rubidium–xenon neutral-atom pair in isolation, lowest electronic state found, unrestricted calculation by scalar-relativistic r2SCAN => expectation value of the total spin-squared operator S² at r = 0.3 Å 0.76, expectation value of the total spin-squared operator S² at r = 0.35 Å 0.76, expectation value of the total spin-squared operator S² at r = 0.4 Å 0.75, expectation value of the total spin-squared operator S² at r = 0.45 Å 0.75, expectation value of the total spin-squared operator S² at r = 0.5 Å 8.76, expectation value of the total spin-squared operator S² at r = 0.6 Å 3.93
an isolated pair of neutral Si and Sc atoms, lowest electronic state found, spin-unrestricted by scalar-relativistic r2SCAN => expectation value of the total spin-squared operator S² at r = 0.15 Å 3.75, expectation value of the total spin-squared operator S² at r = 0.2 Å 3.75, expectation value of the total spin-squared operator S² at r = 0.25 Å 3.75, expectation value of the total spin-squared operator S² at r = 0.3 Å 3.75, expectation value of the total spin-squared operator S² at r = 0.35 Å 0.75, expectation value of the total spin-squared operator S² at r = 0.4 Å 0.75
carbon–potassium neutral-atom pair in isolation, lowest electronic state found, unrestricted calculation by scalar-relativistic r2SCAN => expectation value of the total spin-squared operator S² at r = 0.8 Å 0.75, expectation value of the total spin-squared operator S² at r = 0.9 Å 0.75, expectation value of the total spin-squared operator S² at r = 1 Å 0.76, expectation value of the total spin-squared operator S² at r = 1.1 Å 0.76, expectation value of the total spin-squared operator S² at r = 1.2 Å 0.76, expectation value of the total spin-squared operator S² at r = 1.3 Å 0.76
an isolated pair of neutral Ti and Xe atoms, lowest electronic state found, spin-unrestricted by scalar-relativistic r2SCAN => expectation value of the total spin-squared operator S² at r = 0.25 Å 2.01, expectation value of the total spin-squared operator S² at r = 0.3 Å 1.00, expectation value of the total spin-squared operator S² at r = 0.35 Å 1.48, expectation value of the total spin-squared operator S² at r = 0.4 Å 2.00, expectation value of the total spin-squared operator S² at r = 0.45 Å 2.01, expectation value of the total spin-squared operator S² at r = 0.5 Å 2.01
an isolated pair of neutral Fe and Ge atoms, lowest electronic state found, spin-unrestricted by scalar-relativistic r2SCAN => expectation value of the total spin-squared operator S² at r = 0.25 Å 2.02, expectation value of the total spin-squared operator S² at r = 0.3 Å 2.00, expectation value of the total spin-squared operator S² at r = 0.35 Å 0.00, expectation value of the total spin-squared operator S² at r = 0.4 Å 0.00, expectation value of the total spin-squared operator S² at r = 0.45 Å 0.00, expectation value of the total spin-squared operator S² at r = 0.5 Å 0.00
magnesium–xenon neutral-atom pair in isolation, lowest electronic state found, unrestricted calculation by scalar-relativistic r2SCAN => expectation value of the total spin-squared operator S² at r = 1.8 Å 0.00, expectation value of the total spin-squared operator S² at r = 2 Å 0.00, expectation value of the total spin-squared operator S² at r = 2.2 Å 0.00, expectation value of the total spin-squared operator S² at r = 2.4 Å 0.00, expectation value of the total spin-squared operator S² at r = 2.6 Å 0.00, expectation value of the total spin-squared operator S² at r = 2.8 Å 0.00
cobalt–niobium neutral-atom pair in isolation, lowest electronic state found, unrestricted calculation by scalar-relativistic r2SCAN => expectation value of the total spin-squared operator S² at r = 0.25 Å 0.00, expectation value of the total spin-squared operator S² at r = 0.3 Å 0.00, expectation value of the total spin-squared operator S² at r = 0.35 Å 0.00, expectation value of the total spin-squared operator S² at r = 0.4 Å 0.00, expectation value of the total spin-squared operator S² at r = 0.45 Å 0.00, expectation value of the total spin-squared operator S² at r = 0.5 Å 0.00
bromine–bismuth neutral-atom pair in isolation, lowest electronic state found, unrestricted calculation by scalar-relativistic r2SCAN => expectation value of the total spin-squared operator S² at r = 1.4 Å 2.01, expectation value of the total spin-squared operator S² at r = 1.5 Å 2.01, expectation value of the total spin-squared operator S² at r = 1.6 Å 2.01, expectation value of the total spin-squared operator S² at r = 1.8 Å 2.01, expectation value of the total spin-squared operator S² at r = 2 Å 2.01, expectation value of the total spin-squared operator S² at r = 2.2 Å 2.01
helium–osmium neutral-atom pair in isolation, lowest electronic state found, unrestricted calculation by scalar-relativistic r2SCAN => expectation value of the total spin-squared operator S² at r = 0.1 Å 2.00, expectation value of the total spin-squared operator S² at r = 0.125 Å 2.00, expectation value of the total spin-squared operator S² at r = 0.15 Å 2.00, expectation value of the total spin-squared operator S² at r = 0.2 Å 2.00, expectation value of the total spin-squared operator S² at r = 0.25 Å 2.00, expectation value of the total spin-squared operator S² at r = 0.3 Å 2.00
sulfur–antimony neutral-atom pair in isolation, lowest electronic state found, unrestricted calculation by scalar-relativistic r2SCAN => expectation value of the total spin-squared operator S² at r = 1.2 Å 0.76, expectation value of the total spin-squared operator S² at r = 1.3 Å 0.76, expectation value of the total spin-squared operator S² at r = 1.4 Å 0.76, expectation value of the total spin-squared operator S² at r = 1.5 Å 0.76, expectation value of the total spin-squared operator S² at r = 1.6 Å 0.76, expectation value of the total spin-squared operator S² at r = 1.8 Å 0.76
cobalt–xenon neutral-atom pair in isolation, lowest electronic state found, unrestricted calculation by scalar-relativistic r2SCAN => expectation value of the total spin-squared operator S² at r = 2.2 Å 3.76, expectation value of the total spin-squared operator S² at r = 2.4 Å 3.76, expectation value of the total spin-squared operator S² at r = 2.6 Å 3.76, expectation value of the total spin-squared operator S² at r = 2.8 Å 3.76
scandium–rhenium neutral-atom pair in isolation, lowest electronic state found, unrestricted calculation by scalar-relativistic r2SCAN => expectation value of the total spin-squared operator S² at r = 0.3 Å 2.02, expectation value of the total spin-squared operator S² at r = 0.35 Å 0.00, expectation value of the total spin-squared operator S² at r = 0.4 Å 0.00, expectation value of the total spin-squared operator S² at r = 0.45 Å 0.00, expectation value of the total spin-squared operator S² at r = 0.5 Å 0.00, expectation value of the total spin-squared operator S² at r = 0.6 Å 0.00
sodium–cadmium neutral-atom pair in isolation, lowest electronic state found, unrestricted calculation by scalar-relativistic r2SCAN => expectation value of the total spin-squared operator S² at r = 1.8 Å 0.76, expectation value of the total spin-squared operator S² at r = 2 Å 0.76, expectation value of the total spin-squared operator S² at r = 2.2 Å 0.76, expectation value of the total spin-squared operator S² at r = 2.4 Å 0.76, expectation value of the total spin-squared operator S² at r = 2.6 Å 0.76, expectation value of the total spin-squared operator S² at r = 2.8 Å 0.76
magnesium–aluminum neutral-atom pair in isolation, lowest electronic state found, unrestricted calculation by scalar-relativistic r2SCAN => expectation value of the total spin-squared operator S² at r = 2.4 Å 0.82, expectation value of the total spin-squared operator S² at r = 2.6 Å 0.82
oxygen–copper neutral-atom pair in isolation, lowest electronic state found, unrestricted calculation by scalar-relativistic r2SCAN => expectation value of the total spin-squared operator S² at r = 0.4 Å 0.76, expectation value of the total spin-squared operator S² at r = 0.45 Å 0.76, expectation value of the total spin-squared operator S² at r = 0.5 Å 0.76, expectation value of the total spin-squared operator S² at r = 0.6 Å 0.76, expectation value of the total spin-squared operator S² at r = 0.7 Å 0.77, expectation value of the total spin-squared operator S² at r = 0.8 Å 0.77
an isolated pair of neutral Si and Mn atoms, lowest electronic state found, spin-unrestricted by scalar-relativistic r2SCAN => expectation value of the total spin-squared operator S² at r = 1 Å 3.76, expectation value of the total spin-squared operator S² at r = 1.1 Å 1.06, expectation value of the total spin-squared operator S² at r = 1.2 Å 1.33, expectation value of the total spin-squared operator S² at r = 1.3 Å 3.83, expectation value of the total spin-squared operator S² at r = 1.4 Å 3.87, expectation value of the total spin-squared operator S² at r = 1.5 Å 3.92